When the reaction [C4H9S]* + HfCl4 → Cl* + [C4H9S]HfCl3* at a full inhibitor layer of butanethiol (bound by BuSH + OH* → C4H9S* + H2O; 3.8 per nm²) on hydroxylated (-111) surface of monoclinic HfO$_2$ with terminal and bridging OH coverages of 2.3 and 2.3 nm⁻², respectively (surface cell area 1.31 nm², p = 10 Pa) is calculated with transition-state theory on ωB97M-V//r²SCAN+rVV10 (remark: not checked against measurements; from a constrained structure, not a true saddle; in the adsorbed product the ligand only bridges to the surface; the product can fall back, so it assumes a further step that takes 1 s; the top may be a constrained point on the way into the layer; the top of the way in, as none of the reaction's own was located; with estimated vibrations), the log10 of the net turnover frequency in s⁻¹ at 150 °C, neglecting competing reactions is 3.7, the log10 of the net turnover frequency in s⁻¹ at 250 °C, neglecting competing reactions is 3.1 and the log10 of the net turnover frequency in s⁻¹ at 350 °C, neglecting competing reactions is 1.1. We ran transition-state theory on optB88-vdW//r²SCAN+rVV10 on the reaction C2H5S* + H2O → C2H6S + OH* at a full inhibitor layer of diethyl sulfide (bound by Et2S → C2H5S* + C2H5*; 2.5 per nm²) on clean (0001) surface of ruthenium (surface cell area 1.57 nm², p = 10 Pa) (remark: r2SCAN+rVV10 missed its lab check on layers' densities and losses; the loss may only thin the layer; the reference surface relaxed to a lower form) and found that its log10 of the net turnover frequency in s⁻¹ at 150 °C, neglecting competing reactions is -14.5, its log10 of the net turnover frequency in s⁻¹ at 250 °C, neglecting competing reactions is -10.6, its log10 of the net turnover frequency in s⁻¹ at 350 °C, neglecting competing reactions is -8.0 and its log10 of the net turnover frequency in s⁻¹ at 450 °C, neglecting competing reactions is -6.1. When the reaction [C4H9O3P]H* + MoCl5 → [C4H9O3P]MoCl4* + HCl at a full inhibitor layer of butylphosphonic acid (bound by BuPO3H2 → PC4H10O3* + ½ H2; 5.4 per nm²), less one molecule per cell, on bare Co(0001) (1.47 nm² cell, gas at 10 Pa) is calculated with transition-state theory on optB88-vdW//r²SCAN+rVV10 (remark: not checked against measurements; an upper limit; assumes that the by-product leaves freely; each molecule is taken to wait as the bound ion; from a constrained structure, not a true saddle; its electronic state is in doubt; the adsorbed precursor is ionized, so this holds only at about one per cell; the final products' energy is unknown; the top may be a constrained point on the way into the layer; with estimated vibrations), the log10 of the net turnover frequency in s⁻¹ at 250 °C, neglecting competing reactions is -3.5, the log10 of the net turnover frequency in s⁻¹ at 400 °C, neglecting competing reactions is -2.7 and the log10 of the net turnover frequency in s⁻¹ at 550 °C, neglecting competing reactions is -2.4. When the reaction [C4H9S]* + MoO2(acac)2 → acac* + [C4H9S]MoO2(acac) (MoO2(acac)2 = bis(acetylacetonato)dioxomolybdenum) at a full inhibitor layer of butanethiol (bound by BuSH → C4H9S* + ½ H2; 5.6 per nm²) on bare TiN(100) surface (surface cell area 1.78 nm², p = 10 Pa) is calculated with transition-state theory on optB88-vdW//r²SCAN+rVV10 (remark: not checked against measurements; from a constrained structure, not a true saddle; its electronic state is in doubt; the final products' energy is unknown; the reference layer relaxed to a lower form; with estimated vibrations), the log10 of the net turnover frequency in s⁻¹ at 150 °C, neglecting competing reactions is -76.5, the log10 of the net turnover frequency in s⁻¹ at 250 °C, neglecting competing reactions is -63.0 and the log10 of the net turnover frequency in s⁻¹ at 350 °C, neglecting competing reactions is -53.7. We ran transition-state theory on optB88-vdW//r²SCAN+rVV10 on the reaction Ru(EtCp)2 → C14H17Ru* + H* (by C-H scission, on the surface's metal atoms; Ru(EtCp)2 = bis(ethylcyclopentadienyl)ruthenium) at a full inhibitor layer of (dimethylamino)trimethylsilane (bound by SiMe3(NMe2) → SiC3H9* + C2H6N*; 1.1 per nm²) on O-precovered Mo(110) (θ = 0.5 ML, threefold hollows, 2×1 structure) (surface cell area 1.82 nm², p = 10 Pa) (remark: not checked against measurements; an unconfirmed saddle; assumes that the H is carried off; the inhibitors move aside, over an unknown barrier; with estimated vibrations) and found that its log10 of the net turnover frequency in s⁻¹ at 150 °C, neglecting competing reactions is -4.6, its log10 of the net turnover frequency in s⁻¹ at 250 °C, neglecting competing reactions is -3.9 and its log10 of the net turnover frequency in s⁻¹ at 350 °C, neglecting competing reactions is -3.4. When the reaction Hf(NMe2)4 → C8H23HfN4* + H* (by C-H scission; Hf(NMe2)4 = tetrakis(dimethylamido)hafnium) at a full inhibitor layer of butanoic acid (bound by nPrCOOH → C4H7O2* + ½ H2; 6.1 per nm²), less one molecule per cell, on clean (111) surface of copper (surface cell area 1.48 nm², p = 10 Pa) is calculated with transition-state theory on rev-vdW-DF2//r²SCAN+rVV10 (remark: not checked against measurements; a product has no bond to the surface, and might desorb; an unconfirmed saddle; assumes that the H is carried off; the inhibitors move aside, over an unknown barrier; with estimated vibrations), the log10 of the net turnover frequency in s⁻¹ at 150 °C, neglecting competing reactions is -30.4, the log10 of the net turnover frequency in s⁻¹ at 250 °C, neglecting competing reactions is -25.6 and the log10 of the net turnover frequency in s⁻¹ at 350 °C, neglecting competing reactions is -22.3. We ran transition-state theory on rev-vdW-DF2//r²SCAN+rVV10 on the reaction Co(CO)2(C5H4)* + H2 → Co(CO)(C5H4)(H2)* + CO (with the co-reactant's H-H bond parted) on Cu2O(100) with 5.6 bridging OH per nm² (a model of copper's native oxide), carrying the product of CoCp(CO)2 → C7H4CoO2* + H* (by C-H scission) (surface cell area 1.43 nm², p = 10 Pa) (remark: not checked against measurements; a higher saddle may lie on the way; a spin crossing wasn't calculated; an approximate top, which may be no true saddle; its electronic state is in doubt; the precursor's own reaction is doubtful; with estimated vibrations) and found that its log10 of the net turnover frequency in s⁻¹ at 150 °C, neglecting competing reactions is -21.9, its log10 of the net turnover frequency in s⁻¹ at 250 °C, neglecting competing reactions is -17.0, its log10 of the net turnover frequency in s⁻¹ at 350 °C, neglecting competing reactions is -13.6 and its log10 of the net turnover frequency in s⁻¹ at 450 °C, neglecting competing reactions is -11.2. When the reaction [C4H9O3P]H* + Ru(EtCp)2 → [C4H9O3P]Ru(EtCp)* + EtCpH (Ru(EtCp)2 = bis(ethylcyclopentadienyl)ruthenium) at a full inhibitor layer of butylphosphonic acid (bound by BuPO3H2 + OH* → PC4H10O3* + H2O; 1.4 per nm²) on a-WO$_3$ with 4.1 OH/nm² (W native oxide model) (surface cell area 1.46 nm², p = 10 Pa) is calculated with transition-state theory on optB88-vdW//r²SCAN+rVV10 (remark: not checked against measurements; an electron may have moved between the precursor and the surface; its electronic state is in doubt; may be too low, as electrons probably enter the slab's coarsely sampled conduction band; one patch of a glass that a learned potential made; with estimated vibrations), the log10 of the net turnover frequency in s⁻¹ at 150 °C, neglecting competing reactions is -15.0. When the reaction Si-H* + Ru(tmm)(CO)3 → Si-Ru(CO)3(tmm·H)* (Ru(tmm)(CO)3 = tricarbonyl(trimethylenemethane)ruthenium) on Si(110) covered by a monolayer of hydrogen (one atom bound to each uppermost Si) (surface cell area 1.25 nm², p = 10 Pa) is calculated with transition-state theory on r²SCAN+rVV10 (remark: this method missed its lab check on sticking probabilities; from a constrained structure, not a true saddle; the product can fall back, so it assumes a further step that takes 1 s; with estimated vibrations), the log10 of the net turnover frequency in s⁻¹ at 150 °C, neglecting competing reactions is -15.8, the log10 of the net turnover frequency in s⁻¹ at 250 °C, neglecting competing reactions is -15.2, the log10 of the net turnover frequency in s⁻¹ at 350 °C, neglecting competing reactions is -14.8 and the log10 of the net turnover frequency in s⁻¹ at 450 °C, neglecting competing reactions is -14.5. When the reaction SiH3Cl → SiH3* + Cl* (opening one of the surface's Si-Ge bonds) on Cl/Si$_{0.5}$Ge$_{0.5}$(100)-(2×1) (two Cl per dimer, one on each atom) (surface cell area 1.22 nm², p = 10 Pa) is calculated with transition-state theory on rev-vdW-DF2//r²SCAN+rVV10 (remark: this method missed its lab check on sticking probabilities; a lower path may exist; one random arrangement of the alloy; the product can fall back, so it assumes a further step that takes 1 s; with estimated vibrations), the log10 of the net turnover frequency in s⁻¹ at 150 °C, neglecting competing reactions is -26.0, the log10 of the net turnover frequency in s⁻¹ at 250 °C, neglecting competing reactions is -23.5, the log10 of the net turnover frequency in s⁻¹ at 350 °C, neglecting competing reactions is -21.8 and the log10 of the net turnover frequency in s⁻¹ at 450 °C, neglecting competing reactions is -20.5. We ran transition-state theory on rev-vdW-DF2//r²SCAN+rVV10 on the reaction O-H* + CoCp(CO)2 → O-Co(CO)2* + CpH (CoCp(CO)2 = dicarbonyl(cyclopentadienyl)cobalt) at a full inhibitor layer of bis(dimethylamino)dimethylsilane (bound by SiMe2(NMe2)2 + H* → SiC4H12N* + C2H7N; 2.1 per nm²), less one molecule per cell, on amorphous SiO$_2$ surface bearing 4.1 OH groups per nm² (surface cell area 1.45 nm², p = 10 Pa) (remark: not checked against measurements; one patch of a glass that a learned potential made; the reference layer relaxed to a lower form; the slab has a lower form; with estimated vibrations) and found that its log10 of the net turnover frequency in s⁻¹ at 150 °C, neglecting competing reactions is -18.1, its log10 of the net turnover frequency in s⁻¹ at 250 °C, neglecting competing reactions is -14.7 and its log10 of the net turnover frequency in s⁻¹ at 350 °C, neglecting competing reactions is -12.4. We ran transition-state theory on rev-vdW-DF2//r²SCAN+rVV10 on the reaction HfCl4 → HfCl3* + Cl* at a full inhibitor layer of butylsilane (bound by SiH3(nBu) → SiC4H11* + ½ H2; 4.7 per nm²) on clean (110) surface of tungsten (surface cell area 1.48 nm², p = 10 Pa) (remark: not checked against measurements; from a constrained structure, not a true saddle; other bonds change too; the product can fall back, so it assumes a further step that takes 1 s; the top may be a constrained point on the way into the layer; with estimated vibrations) and found that its log10 of the net turnover frequency in s⁻¹ at 150 °C, neglecting competing reactions is -19.7, its log10 of the net turnover frequency in s⁻¹ at 250 °C, neglecting competing reactions is -18.6 and its log10 of the net turnover frequency in s⁻¹ at 350 °C, neglecting competing reactions is -17.9. When the reaction [C6H5N]H* + MoO2(acac)2 → [C6H5N]MoO2(acac)* + Hacac (MoO2(acac)2 = bis(acetylacetonato)dioxomolybdenum) at a full inhibitor layer of aniline (bound by aniline + OH* → C6H6N* + H2O; 4.5 per nm²), less one molecule per cell, on amorphous Al$_2$O$_3$ surface bearing 7.2 OH groups per nm² (surface cell area 1.11 nm², p = 10 Pa) is calculated with transition-state theory on optB88-vdW//r²SCAN+rVV10 (remark: not checked against measurements; crowded by its periodic images; one patch of a glass that a learned potential made; the slab has a lower form; with estimated vibrations), the log10 of the net turnover frequency in s⁻¹ at 150 °C, neglecting competing reactions is -9.7, the log10 of the net turnover frequency in s⁻¹ at 250 °C, neglecting competing reactions is -8.7 and the log10 of the net turnover frequency in s⁻¹ at 350 °C, neglecting competing reactions is -8.0. When the reaction Ru(dmpd)* + H2 → RuH* + Hdmpd on AlN(0001), with NH2 on three in four of the top Al atoms and NH3 on the rest, carrying the product of N-H* + Ru(dmpd)2 → N-Ru(dmpd)* + Hdmpd (surface cell area 1.00 nm², p = 10 Pa) is calculated with transition-state theory on r²SCAN+rVV10 (remark: not checked against measurements; a structure isn't fully relaxed; the polar slab has an unscreened field; the precursor's own reaction is doubtful; the product can fall back, so it assumes a further step that takes 1 s; the reference surface relaxed to a lower form; the saddle may be that of another motion), the log10 of the net turnover frequency in s⁻¹ at 150 °C, neglecting competing reactions is -16.1, the log10 of the net turnover frequency in s⁻¹ at 250 °C, neglecting competing reactions is -14.8, the log10 of the net turnover frequency in s⁻¹ at 350 °C, neglecting competing reactions is -14.0 and the log10 of the net turnover frequency in s⁻¹ at 450 °C, neglecting competing reactions is -12.5. When the reaction Ru(PhEt)(Et-chd) → C16H21Ru* + H* (by C-H scission; Ru(PhEt)(Et-chd) = (1-ethyl-1,4-cyclohexadiene)(ethylbenzene)ruthenium) on amorphous MoO$_3$, OH coverage 4.1 nm⁻² (native MoOx model) (surface cell area 1.46 nm², p = 10 Pa) is calculated with transition-state theory on r²SCAN+rVV10 (remark: this method missed its lab check on sticking probabilities; a by-product's leaving isn't counted; a lower path may exist; an upper limit; from a constrained structure, not a true saddle; its electronic state is in doubt; one patch of a glass that a learned potential made; other bonds change too; the product can fall back, so it assumes a further step that takes 1 s; with estimated vibrations), the log10 of the net turnover frequency in s⁻¹ at 150 °C, neglecting competing reactions is -6.7, the log10 of the net turnover frequency in s⁻¹ at 250 °C, neglecting competing reactions is -3.5, the log10 of the net turnover frequency in s⁻¹ at 350 °C, neglecting competing reactions is -2.9 and the log10 of the net turnover frequency in s⁻¹ at 450 °C, neglecting competing reactions is -2.9. We ran transition-state theory on HSE06-D3(BJ)//r²SCAN+rVV10 on the reaction HfCl4 → HfCl3* + Cl* at a full inhibitor layer of butylphosphonic acid (bound by BuPO3H2 → PC4H10O3* + H*; 2.8 per nm²), less one molecule per cell, on native cobalt oxide, modelled as wurtzite CoO(0001) with 5.7 bridging OH/nm² (surface cell area 1.40 nm², p = 10 Pa) (remark: not checked against measurements; from a constrained structure, not a true saddle; in the adsorbed product the ligand only bridges to the surface; no saddle was found; the product can fall back, so it assumes a further step that takes 1 s; with estimated vibrations) and found that its log10 of the net turnover frequency in s⁻¹ at 150 °C, neglecting competing reactions is -3.5, its log10 of the net turnover frequency in s⁻¹ at 250 °C, neglecting competing reactions is -2.6 and its log10 of the net turnover frequency in s⁻¹ at 350 °C, neglecting competing reactions is -2.0. We ran transition-state theory on rev-vdW-DF2//r²SCAN+rVV10 on the reaction MoCl5 → MoCl4* + Cl* at a full inhibitor layer of butanal (bound by butanal + H* → C4H9O*; 3.0 per nm²), less one molecule per cell, on hydroxylated monoclinic ZrO2(-111), with 4.5 bridging OH per nm² (1.33 nm² cell, gas at 10 Pa) (remark: not checked against measurements; an unconfirmed saddle; in the adsorbed product the ligand only bridges to the surface; other bonds change too; the true top may be higher; with estimated vibrations) and found that its log10 of the net turnover frequency in s⁻¹ at 250 °C, neglecting competing reactions is 4.1, its log10 of the net turnover frequency in s⁻¹ at 400 °C, neglecting competing reactions is 4.1 and its log10 of the net turnover frequency in s⁻¹ at 550 °C, neglecting competing reactions is 2.9. We ran transition-state theory on r²SCAN+rVV10 on the reaction HfCp(OMe)3 → C8H13HfO3* + H* (by C-H scission, with the H going to the surface's N; HfCp(OMe)3 = (cyclopentadienyl)trimethoxohafnium) on distorted bare cubic TaN(100) surface (surface cell area 1.54 nm², p = 10 Pa) (remark: this method missed its lab check on sticking probabilities; a structure isn't fully relaxed; the ideal slab's distortion is peculiar to this cell; the product can fall back, so it assumes a further step that takes 1 s) and found that its log10 of the net turnover frequency in s⁻¹ at 150 °C, neglecting competing reactions is -6.9, its log10 of the net turnover frequency in s⁻¹ at 250 °C, neglecting competing reactions is -5.7, its log10 of the net turnover frequency in s⁻¹ at 350 °C, neglecting competing reactions is -4.9 and its log10 of the net turnover frequency in s⁻¹ at 450 °C, neglecting competing reactions is -4.3.